First-principles data

an isolated pair of neutral Rh and Cs atoms, lowest electronic state found, relative to the separate atoms by scalar-relativistic CCSD(T) (remark: not checked against measurements) => E_int at R = 1.5 Å 26.02 eV, E_int at R = 1.6 Å 15.37 eV, E_int at R = 1.8 Å 4.121 eV, E_int at R = 2 Å -0.212 eV, E_int at R = 2.2 Å -1.517 eV
HfI3 in P6_3/mcm by optB88-vdW//rev-vdW-DF2 (remark: not checked against measurements; has imaginary modes) => Gibbs formation energy at 200 °C under 1 bar I2, from solid Hf, harmonic phonons -0.934 eV per atom, Gibbs formation energy at 300 °C under 1 bar I2, from solid Hf, harmonic phonons -0.876 eV per atom, Gibbs formation energy at 400 °C under 1 bar I2, from solid Hf, harmonic phonons -0.819 eV per atom
hydroxylated monoclinic ZrO2(-111), with 4.5 bridging OH per nm², reaction Ru(tmm)(CO)3 → RuC7H6O3* (in which its C bonds to the surface's O; Ru(tmm)(CO)3 = tricarbonyl(trimethylenemethane)ruthenium), 1.33 nm² cell by r2SCAN+rVV10 => QTAIM charge of the reacting C atom at the transition state 1.12 e
amorphous 1:4:1 indium-gallium-zinc oxide, O atom (bonded to 2 In and 1 Ga; 2.66 Å from the defect) at an O vacancy (charge 0; the missing O was bonded to 1 In and 2 Ga; nearest metals Ga at 1.3 Å, Ga at 1.6 Å, In at 2.2 Å, In at 3.4 Å and Ga at 3.4 Å) by HSE06 on r2SCAN geometries (remark: such values missed their lab check; a learned potential made the glass) => oxygen-17 quadrupolar coupling C_Q 5.44 MHz
interstitial hydrogen close to the interface of o-Hf0.5Zr0.5O2(100) with amorphous SiO2, 2.8 Å from interface 2 in a-SiO2, bonded to 1 O for q = +1 and to 1 Si + 1 Zr for q = -1 by HSE06 (remark: one site in one model; a metastable level; its depth differs with its charge; this method missed its lab check) => defect level (0/-1) above EV of a-SiO2 2.86 eV, CTL (0/-1) depth below the a-SiO2 CBM 4.61 eV
cyclo[CCHCHCHCHCH] adsorbed on Si-terminated C54-TiSi2(111) precovered with 18.4 Si per nm², supercell area of 1.36 nm² by rev-vdW-DF2 (remark: this method missed its lab check on clean surfaces; the surface itself rearranges; the layer rearranges into a lower form than its reference; an adsorbed state may be short-lived; the layer is metastable) => ΔEf [CH4(g)/H2(g) reference] 5.28 eV, change in adsorption energy relative to the clean surface (positive = weaker binding) -0.85 eV
low-density amorphous form of SiO2, one Cl2 molecule, single-cell bottleneck in a ring containing 10 silicon and 10 oxygen atoms, center-to-nearest-atom distance 2.78 Å in the pristine glass, closest approach 2.86 Å between Cl and O, evaluated at the transition state by r2SCAN+rVV10 (remark: the glass is a bond-switching model) => highest harmonic vibrational wavenumber of the guest in the rigid glass 550 cm⁻¹, 2nd highest harmonic eigenfrequency of the guest with the glass immobilised 180 cm⁻¹, 3rd largest harmonic wavenumber of the guest species with the host immobilized 80 cm⁻¹, 4th highest guest harmonic frequency in the frozen-host approximation 50 cm⁻¹, 5th highest guest harmonic frequency in the frozen-host approximation 50 cm⁻¹
adsorbate-free Cu (111) facet, C atom (bonded to O and 2 C, and to Cu of the surface; C-O 1.31 Å, C-C 1.40 to 1.53 Å, C-surface Cu 2.36 Å) of intact adsorbed hexafluoroacetylacetone (enol), adsorbate coverage of 1.14 per nm² by PBEsol ΔSCF on r2SCAN+rVV10 geometries (remark: not checked against measurements) => core-level C 1s binding-energy shift (relative to C bonded to O and 2 C in gaseous Hhfac, 1.23, 1.43 and 1.54 Å from its heavy neighbours, after adding the adsorbate-free surface's work function) -3.69 eV
gaseous PtF3, name: platinum trifluoride by binary-encounter-Bethe (BEB) theory on Hartree-Fock orbitals with an ωB97M-V threshold (remark: not checked against measurements; Hartree-Fock's electronic state may differ from DFT's) => electron-impact ionization rate constant (Maxwellian EEDF, Te = 2 eV) 2e-17 m³/s, electron-impact ionization rate constant (Maxwellian EEDF, Te = 3 eV) 3.2e-16 m³/s, electron-impact ionization rate constant (Maxwellian EEDF, Te = 5 eV) 3.6e-15 m³/s, electron-impact ionization rate constant (Maxwellian EEDF, Te = 10 eV) 3e-14 m³/s
amorphous TiO2 with 4.1 OH per nm², reaction C3H9OSi* + H2O → C3H10OSi + OH* at a full inhibitor layer of (dimethylamino)trimethylsilane (bound by SiMe3(NMe2) + H* → SiC3H9* + C2H7N; 3.4 per nm²), 1.46 nm² cell, gas at 10 Pa by transition-state theory on optB88-vdW//r2SCAN+rVV10 (remark: r2SCAN+rVV10 missed its lab check on layers' densities and losses; one patch of a glass that a learned potential made) => log10 of the net rate per site in s⁻¹ at 150 °C, ignoring competing reactions -3.0, log10 of the net rate per site in s⁻¹ at 250 °C, ignoring competing reactions -2.2, log10 of the net rate per site in s⁻¹ at 350 °C, ignoring competing reactions -1.7, log10 of the net rate per site in s⁻¹ at 450 °C, ignoring competing reactions -1.3
INT2 for Si–O cleavage by HF in the SiO2 cluster model Si(OH)3-OSiH3 in aqueous solution, 2 further explicit waters, etchant at 1 mol/L, associative path; at this point: adduct by B3LYP-D4/C-PCM => silicon–oxygen separation along the bond to the leaving group 1.887 angstrom, Si–F bond distance (new bond) 1.701 angstrom, new bond–leaving group bond angle 178 deg
the reaction NH3* → NH2* + H* on Mo(110) precovered with 1.7 PhEt per nm², 1.75 nm² cell, PhEt: ethylbenzene by harmonic transition-state theory on r2SCAN+rVV10//rev-vdW-DF2 (remark: the same calculation in rev-vdW-DF2 missed its lab check on clean surfaces' barriers; the search may have missed a lower arrangement of the layer) => log10 of the forward rate constant in s⁻¹ at 200 °C 6.7, log10 of the forward rate constant in s⁻¹ at 300 °C 7.7, log10 of the forward rate constant in s⁻¹ at 400 °C 8.4, 300 °C reverse rate constant per site at unit coverages, log10(k/s⁻¹) -1.9
bixbyite In2O3, Vac_{In} defect, charge -3, on the In site with 6 O at 2.18 Å, atom: In with 6 O at 2.08 to 2.31 Å, 3.3 Å from the defect by r2SCAN => ground-state q_Bader(In) 1.93 e, Bader charge difference Δq of In (defective minus pristine crystal) 0.00 e
fully strained (unrelaxed in-plane) epitaxial Cu layer on Ag(110) by r2SCAN+rVV10 (remark: this method missed its lab check on wetting) => formation energy per atom of monolayer 1 relative to the unstrained bulk metal (negative = wetting) 0.53 eV, surface energy change Δγ at 1 ML, with the film metal referenced to its bulk 0.72 J/m2, −E_ads per atom for the first monolayer, relative to free atoms (positive = bound) 3.61 eV, ΔE_bury per atom (first ML beneath one substrate layer) -0.02 eV
H-Si(111) surface with each top Si atom singly terminated, etch step (*Si)GeH3 + H2O(g) → *SiH + GeH3(OH)(g) (H2O breaking the last Ge-Si back bond), cell area 1.15 nm² by r2SCAN+rVV10 (remark: its k-points omit Γ, so the gap may be too wide) => slab valence band maximum (VBM) including surface states, relative to vacuum, before reaction -5.06 eV, vacuum-aligned LUMO level of the starting slab -3.62 eV, slab HOMO energy vs. vacuum after reaction, with any gas-phase product removed -5.05 eV
gaseous GaH2(NMe2), name: (dimethylamido)dihydridogallium by binary-encounter-Bethe (BEB) theory on Hartree-Fock orbitals with an ωB97M-V threshold (remark: not checked against measurements) => σ_ion (total, electron impact, 10 eV) 0.305 Å², σ_ion (total, electron impact, 12 eV) 0.701 Å², σ_ion (total, electron impact, 15 eV) 1.77 Å², σ_ion (total, electron impact, 20 eV) 4.27 Å², σ_ion (total, electron impact, 30 eV) 7.88 Å², σ_ion (total, electron impact, 50 eV) 10.9 Å²
F_O in amorphous In-Ga-Zn-O (In:Ga:Zn = 2:2:1), O site with bonds to Ga (1.83, 1.87 Å) and In (2.19 Å) before defect formation, εF at the CBM, μ = ½E(F2) and ½E(O2) by r2SCAN (remark: a learned potential made the glass; not checked against measurements; one site in one model; in a larger cell the conduction band may take its electrons) => formation energy of the defect in the -1 charge state 0.62 eV
ZnTe in F-43m, interstitial F, with the pure elements as reservoirs by r2SCAN+rVV10 with HSE06 band edges (remark: a lower state may be missing; not checked against measurements) => defect formation energy at mid-gap -2.63 eV, stable charge state q at midgap EF -1 e
hexagonal La2O3, Vac_{La}–Vac_{O} pair, charge -2, spin 1/2, on the O site with 4 La at a mean 2.39 Å, about Cs symmetry, nucleus: La with 6 O at 2.35 to 2.66 Å, 4.02 Å from the atom with the most spin, mean of 2 alike by HSE06 (remark: the isotropic part lacks core polarization) => smallest-magnitude principal value of the ¹³⁹La hyperfine tensor 237 MHz, intermediate-magnitude principal value of the HFC tensor A(¹³⁹La) 242 MHz, lanthanum-139 principal hyperfine constant Azz (largest in magnitude) 316 MHz
alpha-Si3N4 in P31c, C_{N} defect, substitutional site 2a, coordination number 3 with Si ligands, mean bond length at the site 1.73 Å by DD-RSH-CAM (remark: this method missed its lab check) => (+/0) thermodynamic transition level above the valence band edge 2.03 eV, (+/0) thermodynamic transition level below the conduction band edge 5.22 eV, (0/−) thermodynamic transition level above the valence band edge 3.29 eV, (0/−) thermodynamic transition level below the conduction band edge 3.96 eV
CH3N(CH)CH3 adsorbed on Ru(0001) by rev-vdW-DF2 (remark: some starts fell apart, so it may be short-lived) => nearest-neighbour C_ads–Ru_surf distance 2.09 angstrom, nearest-neighbour N_ads–Ru_surf distance 2.18 angstrom, internal C-N bond length of the adsorbate 1.48 angstrom
Ir(111), with a quarter layer of O in fcc hollows (2×2), etch step HF(g) → F (on 1 Ir) + H (on 1 O) (HF splitting its H-F bond, starting over Ir and O), 1.02 nm² supercell by transition-state theory on r2SCAN+rVV10 (remark: not checked against measurements) => log10 of the rate in s⁻¹ at which a free site reacts over the barrier with the gas at 1 Torr, 250 °C 4.4, log10 of the rate in s⁻¹ at which a free site reacts over the barrier with the gas at 1 Torr, 600 °C 3.7, log10 k (k in s⁻¹) at 25 °C, starting from the adsorbed state 9.3, log10 k (k in s⁻¹) at 250 °C, starting from the adsorbed state 10.3, log10 k (k in s⁻¹) at 600 °C, starting from the adsorbed state 10.8
the gas-phase dissociative electron attachment e⁻ + InMe2(CH2Ph) → InMe2 + CH2Ph⁻ by r2SCAN-D4//ωB97X-D3(BJ) (remark: not checked against measurements) => reaction threshold energy from thermochemistry at 0 K 1.17 eV
clean monoclinic HfO2(-111), ordered monolayer of the phosphonic acid C10H6F17O3P (R-PO(OH)2 → RPO3H* + H*, R = 1H,1H,2H,2H-perfluorodecyl, H* on a surface anion), molecular coverage 3.44 nm⁻², 3 per periodic cell by BEEF-vdW on rev-vdW-DF2 geometries (remark: this kind of calculation missed its lab check; such changes were mostly too negative) => ΔΦ (vacuum level shift, no band bending) 0.56 eV
Si3Ge (space group P-4m2) with 4.17% of the Si atoms replaced by Ga (1.5×10²¹ cm⁻³), ordered alloy, periodic array of neutral dopants, site beside 2 Si and 2 Ge, at the undoped r2SCAN lattice, site symmetry mm2, no spin-orbit coupling by r2SCAN (remark: the same calculation in HSE06 missed its lab check; another form is close in energy, and other methods may prefer it) => optical m* (undoped host, RBA, same hole density p) 0.373 m_0, unscreened intraband plasma energy ħω_p of the dopant-free host with the Fermi level rigidly shifted to the same hole density 2.36 eV
a-InGaZnO4 model prepared by cooling at 3 K/ps, Zn atom (bonded to 5 O at 2.03 to 2.18 Å), pristine, quenched model 8 by LAK on r2SCAN geometries (remark: such values missed their lab check; a learned potential made the glass) => ⁶⁷Zn quadrupolar coupling constant C_Q 23.0 MHz
F⁻-induced Si–O bond scission in the SiO2 model cluster Si(OSiH3)(OH)2-OSiH3 in water, explicit solvation by 3 further H2O, 1 mol dm⁻³ etchant, by an associative mechanism by DLPNO-CCSD(T)/CBS//B3LYP-D4 plus ωB97M-V/SMD solvation (remark: this method missed its lab check) => Gibbs free energy of activation ΔG‡ at 25 °C for the greatest climb from the reactants or any previously reached minimum 72.0 kJ mol⁻¹, log10 of the per-bond transition state theory rate in s⁻¹ at 25 °C in 1 M etchant 0.2
gaseous TeH(iPr), name: hydrido(isopropyl)tellurium by B2GP-PLYP-D3(BJ)//ωB97X-D3(BJ) (remark: not checked against measurements) => IP_vert 8.09 eV, ionization energy (adiabatic) 8.04 eV, EA_ad (anion is a loosely bound fragment complex) 0.07 eV, VDE (fragmented anion, loosely held together) 2.08 eV
4H-SiC in P6_3mc, Ti_{i} defect, most favourable atomic arrangement for each defect charge by r2SCAN (remark: not checked against measurements) => ΔV_rel (q = +1, EF = EV) 12.8 Å³, V_rel (q = +1, EF = CBM) 13.1 Å³, strain derivative of the defect formation energy, dE_f/dε, for biaxial tension in the (001) plane, q = +1, EF at the VBM -456 meV/%, slope of defect formation energy vs. tensile strain, uniaxial stress along [100], charge +1, Fermi level at the valence band edge -182 meV/%
otherwise clean Ge(001)-2×1, strained by −3.0% in its plane, reaction BH2* → BH* + H* (decomposition of an adsorbed fragment; the group's H moves to a surface Ge atom that is two bonds from its site, and its B atom bonds to a surface Ge atom that is bonded to its site) at the two atoms of one dimer (Ge-BH2 and Ge-H), 2.41 nm² cell by r2SCAN+rVV10 (remark: the surface rearranged as it relaxed) => H-Ge bond length of the newly formed bond in the product 1.54 angstrom, B-Ge bond length of the newly formed bond in the product 2.04 angstrom
HI adsorbed on Al/Ni-terminated NiAl(110) by RPBE//rev-vdW-DF2 (remark: the same calculation in rev-vdW-DF2 missed its lab check; some starts fell apart, so it may be short-lived) => adsorption energy (negative values indicate binding) 0.03 eV
6-fold site of α-AlF3(01-12), ligand transfer F* + SiCl4 → Cl* + SiFCl3, which hands Cl to a top Al atom (originally bonded to 6 F; already with 1 Cl in place of as many F), 1.92 nm² supercell by r2SCAN+rVV10 (remark: not checked against measurements; the product has a lower form) => reaction energy from the separated reactants to the separated products 1.68 eV, energy change on desorption of the gaseous product 1.28 eV